MgSc2ZrO (P4/mmm) was studied in r2SCAN, where its atomic volume equals 17.9 Å^3/atom. Within HSEsol+SOC, rhombohedral Bi1 Fe1 La3 (R3m, rhombohedral) is found to have an atomic volume of 28.1 Å^3/atom. Within r2SCAN, monoclinic ordered CuScS₀.₅Te₁.₅ (C2, monoclinic) is found to have an atomic volume of 23.4 Å^3/atom. L12 Ni3Ge (Pm-3m) (-0.8% uniaxial strain along [111]) was studied in HSE06, where its atomic volume equals 10.9 Å^3/atom. tetragonal Nb2 Rh1 V1 (P4/mmm, tetragonal) ((001) in-plane biaxial strain of +3%) was studied in PBEsol, where its atomic volume equals 15.9 Å^3/atom. Within BEEF-vdW, monoclinic Ag2 Ni1 O4 Pt1 (P2/m, monoclinic) (+3% axial strain in the [010] direction) is found to have an atomic volume of 13.8 Å^3/atom. orthorhombic Au2 Ba1 In1 S4 (I222, orthorhombic) was studied in HSE06, where its atomic volume equals 24.8 Å^3/atom. Within HSE06, BaSrS2O6 (R-3) is found to have an atomic volume of 17.2 Å^3/atom.